Computed values

compound & case & method & remark & energy of segregation from the most favorable bulk Mo site (negative for exothermic segregation) [eV] \\
\hline
interstitial O at the asymmetric 40.5° grain boundary (5 -14 3)/(-5 -13 6) (Σ23) in bcc Mo & site ranked 2 of 86 from the most stable by a learned potential, 0.66 solute atoms per nm² & r2SCAN & not checked against measurements & -2.63 \\